DFT results

We ran r2SCAN+rVV10 on HfO2 (polar orthorhombic, No. 29) doped with Mg and Mo on 3.12% and 3.12% of the cation sites respectively (fully relaxed, one Hf30MgMoO64 special quasirandom structure (SQS), single-domain, x_1 along the long axis and x_3 along P, with P referenced to fluorite) (remark: not checked against measurements) and found that its piezoelectric constant e33 is -1.47 C/m², its piezoelectric constant e31 is -2.06 C/m², its piezoelectric constant e32 is -1.58 C/m², its piezoelectric constant e15 is -0.31 C/m² and its piezoelectric constant e24 is 0.66 C/m². We ran LDA on polar orthorhombic (Pca21) ZrO2 with Al on 3.12% of the cation sites and V on 3.12% of the cation sites (stress-free, one quasi-random Zr30AlVO64 cell, single domain, axis 1 the long one and 3 along the polarization as counted from fluorite) (remark: not checked against measurements) and found that its piezoelectric constant e33 is -1.88 C/m², its piezoelectric constant e31 is -1.84 C/m², its piezoelectric constant e32 is -1.98 C/m², its piezoelectric constant e15 is -0.28 C/m² and its piezoelectric constant e24 is 1.00 C/m². When HfO2 (polar orthorhombic, No. 29) doped with La on 3.12% of cation sites and H on 1.56% of anion sites (fully relaxed, one Hf31LaO63H special quasirandom structure (SQS), single-domain, x_1 along the long axis and x_3 along P, with P referenced to fluorite) is calculated with PBEsol (remark: not checked against measurements), the piezoelectric constant e33 is -1.36 C/m², the piezoelectric constant e31 is -1.56 C/m², the piezoelectric constant e32 is -1.38 C/m², the piezoelectric constant e15 is -0.24 C/m² and the piezoelectric constant e24 is 0.64 C/m². When the polar Pca2₁ phase of Hf0.25Zr0.75O2 with 12.5 cat.% Sc and compensating vacancies on 3.12% of O sites (fully relaxed, one Zr21Hf7Sc4O62 special quasirandom structure (SQS), single-domain, x_1 along the long axis and x_3 along P, with P referenced to fluorite) is calculated with r²SCAN (remark: not checked against measurements; functionals disagree widely), the piezoelectric constant e33 is -0.43 C/m². We ran HSE06 on wurtzite ZnO with Na on 16.7% of the cation sites and In on 16.7% of the cation sites (stress-free, one quasi-random Zn32Na8In8O48 cell, single domain) (remark: not checked against measurements) and found that its piezoelectric constant e33 is 1.30 C/m², its piezoelectric constant e31 is -0.54 C/m², its piezoelectric constant e15 is -0.41 C/m² and its piezoelectric constant e31,f of a clamped film is -1.28 C/m². We ran PBEsol on polar orthorhombic (Pca21) Hf0.5Zr0.5O2 with Se on 1.56% of the anion sites (fully relaxed, one Hf16Zr16O63Se special quasirandom structure (SQS), single-domain, x_1 along the long axis and x_3 along P, with P referenced to fluorite) (remark: not checked against measurements) and found that its piezoelectric constant e33 is -1.33 C/m², its piezoelectric constant e31 is -1.46 C/m², its piezoelectric constant e32 is -1.40 C/m², its piezoelectric constant e15 is -0.14 C/m² and its piezoelectric constant e24 is 0.69 C/m². When polar orthorhombic (Pca21) ZrO2 with Y on 6.25% of the cation sites and H on 3.12% of the anion sites (stress-free, one quasi-random Zr30Y2O62H2 cell, single domain, axis 1 the long one and 3 along the polarization as counted from fluorite) is calculated with PBEsol (remark: not checked against measurements), the piezoelectric constant e33 is -1.45 C/m², the piezoelectric constant e31 is -1.32 C/m², the piezoelectric constant e32 is -1.68 C/m², the piezoelectric constant e15 is -0.20 C/m² and the piezoelectric constant e24 is 0.73 C/m². When polar orthorhombic (Pca21) ZrO2 with Sn on 6.25% of the cation sites ((001) film at -2% biaxial strain, one quasi-random Zr30Sn2O64 cell, single domain, axis 1 the long one and 3 along the polarization as counted from fluorite) is calculated with r2SCAN+rVV10 (remark: not checked against measurements), the piezoelectric constant e33 is -1.14 C/m², the piezoelectric constant e31 is -1.18 C/m², the piezoelectric constant e32 is -2.02 C/m², the piezoelectric constant e15 is -0.12 C/m² and the piezoelectric constant e24 is 0.77 C/m². When the polar Pca2₁ phase of ZrO2 with 6.25 cat.% Nd and compensating vacancies on 1.56% of O sites ((111)-oriented film, ε = +2% (biaxial), one Zr30Nd2O63 special quasirandom structure, monodomain, x1 along the long cell axis, x3 along P referenced to fluorite) is calculated with r2SCAN+rVV10 (remark: not checked against measurements), the piezoelectric constant e33 is -1.83 C/m², the piezoelectric constant e31 is -2.69 C/m², the piezoelectric constant e32 is -2.50 C/m², the piezoelectric constant e15 is -0.38 C/m² and the piezoelectric constant e24 is 0.73 C/m². We ran HSE06 on ZrO2 (polar orthorhombic, No. 29) doped with Ca and Mo on 6.25% and 6.25% of the cation sites respectively (fully relaxed, one Zr28Ca2Mo2O64 special quasirandom structure (SQS), single-domain, x_1 along the long axis and x_3 along P, with P referenced to fluorite) (remark: not checked against measurements) and found that its piezoelectric constant e33 is -2.25 C/m², its piezoelectric constant e31 is -3.40 C/m², its piezoelectric constant e32 is -2.75 C/m², its piezoelectric constant e15 is -0.47 C/m² and its piezoelectric constant e24 is 0.61 C/m². When orthorhombic Pca2_1 HfO2 with Y and Ge on 12.5% and 6.25% of the cation sites and compensating V_O on 3.12% of the O sites (fully relaxed, one Hf26Y4Ge2O62 special quasirandom structure (SQS), single-domain, x_1 along the long axis and x_3 along P, with P referenced to fluorite) is calculated with PBEsol (remark: not checked against measurements; functionals disagree widely), the piezoelectric constant e33 is -1.14 C/m². We ran r²SCAN on GaN (wurtzite), Ca content 4.17% and Sn content 4.17% of cation sites (zero stress, one Ga44Ca2Sn2N48 special quasirandom structure (SQS), single-domain) (remark: not checked against measurements) and found that its piezoelectric constant e33 is 0.82 C/m², its piezoelectric constant e31 is -0.42 C/m², its piezoelectric constant e15 is -0.30 C/m² and its piezoelectric constant e31,f of a clamped film is -0.65 C/m². When polar orthorhombic (Pca21) HfO2 with Mg on 3.12% of the cation sites, compensating vacancies on 1.56% of the O sites and uncompensated vacancies on 3.12% of the O sites (stress-free, one quasi-random Hf31MgO61 cell, single domain, axis 1 the long one and 3 along the polarization as counted from fluorite) is calculated with LDA (remark: not checked against measurements), the piezoelectric constant e33 is -1.60 C/m², the piezoelectric constant e31 is -1.08 C/m², the piezoelectric constant e32 is -1.28 C/m², the piezoelectric constant e15 is -0.14 C/m² and the piezoelectric constant e24 is 0.67 C/m². We ran HSE06 on the polar Pca2₁ phase of Hf0.25Zr0.75O2 with 6.25 cat.% Al and compensating vacancies on 1.56% of O sites (fully relaxed, one Zr23Hf7Al2O63 special quasirandom structure (SQS), single-domain, x_1 along the long axis and x_3 along P, with P referenced to fluorite) (remark: not checked against measurements; functionals disagree widely) and found that its piezoelectric constant e33 is -1.05 C/m². We ran PBEsol on wurtzite ZnO doped with 25% Ca on the cation sites ((0001) film, ε_xx = ε_yy = -2%, single SQS cell (Zn36Ca12O48), single ferroelectric domain) (remark: not checked against measurements) and found that its piezoelectric constant e33 is 1.26 C/m², its piezoelectric constant e31 is -0.68 C/m², its piezoelectric constant e15 is -0.53 C/m² and its piezoelectric constant e31,f of a clamped film is -1.43 C/m². When ZrO2 (polar orthorhombic, No. 29) doped with Sr and Nb on 6.25% and 12.5% of the cation sites respectively (fully relaxed, one Zr26Nb4Sr2O64 special quasirandom structure (SQS), single-domain, x_1 along the long axis and x_3 along P, with P referenced to fluorite) is calculated with HSE06 (remark: not checked against measurements), the piezoelectric constant e33 is -1.62 C/m², the piezoelectric constant e31 is -3.45 C/m², the piezoelectric constant e32 is -2.61 C/m², the piezoelectric constant e15 is -0.35 C/m² and the piezoelectric constant e24 is 0.88 C/m². We ran HSE06 on the polar Pca2₁ phase of Hf0.75Zr0.25O2 with 6.25 cat.% Ca and compensating vacancies on 3.12% of O sites (fully relaxed, one Hf23Zr7Ca2O62 special quasirandom structure (SQS), single-domain, x_1 along the long axis and x_3 along P, with P referenced to fluorite) (remark: not checked against measurements) and found that its piezoelectric constant e33 is -1.00 C/m², its piezoelectric constant e31 is -1.30 C/m², its piezoelectric constant e32 is -1.40 C/m², its piezoelectric constant e15 is -0.24 C/m² and its piezoelectric constant e24 is 0.48 C/m². When HfO2 (polar orthorhombic, No. 29) doped with Al and P on 3.12% and 3.12% of the cation sites respectively (fully relaxed, one Hf30AlPO64 special quasirandom structure (SQS), single-domain, x_1 along the long axis and x_3 along P, with P referenced to fluorite) is calculated with r²SCAN (remark: not checked against measurements; a more distorted form of the stress-free polar phase is lower), the piezoelectric constant e33 is -1.49 C/m², the piezoelectric constant e31 is -2.65 C/m², the piezoelectric constant e32 is -1.79 C/m², the piezoelectric constant e15 is -0.40 C/m² and the piezoelectric constant e24 is 0.69 C/m². We ran r²SCAN on Hf0.5Zr0.5O2 (polar orthorhombic, No. 29) doped with Y and Mo on 12.5% and 6.25% of the cation sites respectively (fully relaxed, one Hf13Zr13Y4Mo2O64 special quasirandom structure (SQS), single-domain, x_1 along the long axis and x_3 along P, with P referenced to fluorite) (remark: not checked against measurements) and found that its piezoelectric constant e33 is -1.74 C/m², its piezoelectric constant e31 is -2.53 C/m², its piezoelectric constant e32 is -1.80 C/m², its piezoelectric constant e15 is -0.37 C/m² and its piezoelectric constant e24 is 0.61 C/m². We ran LDA on GaN (wurtzite), Mg content 8.33% and Si content 8.33% of cation sites ((0001) film, ε_xx = ε_yy = +2%, single SQS cell (Ga40Mg4Si4N48), single ferroelectric domain) (remark: not checked against measurements) and found that its piezoelectric constant e33 is 1.12 C/m², its piezoelectric constant e31 is -0.28 C/m², its piezoelectric constant e15 is -0.22 C/m² and its piezoelectric constant e31,f of a clamped film is -0.59 C/m². We ran r2SCAN+rVV10 on wurtzite Zn0.67Mg0.33O doped with 16.7% Sr on the cation sites (zero stress, one Zn24Mg16Sr8O48 special quasirandom structure (SQS), single-domain) (remark: not checked against measurements) and found that its piezoelectric constant e33 is 1.44 C/m², its piezoelectric constant e31 is -0.60 C/m², its piezoelectric constant e15 is -0.56 C/m² and its piezoelectric constant e31,f of a clamped film is -1.43 C/m². We ran LDA on Ce-doped Pca21 ZrO2, 12.5% of cation sites, with (100)-layered dopants occupying adjacent cation planes in sequence (σ = 0, Zr28Ce4O64 simulation cell, monodomain, direction 1 = longest axis, direction 3 = +P defined from the fluorite structure) (remark: not checked against measurements) and found that its piezoelectric constant e33 is -2.41 C/m², its piezoelectric constant e31 is -1.17 C/m², its piezoelectric constant e32 is -1.99 C/m², its piezoelectric constant e15 is -0.12 C/m² and its piezoelectric constant e24 is 0.79 C/m².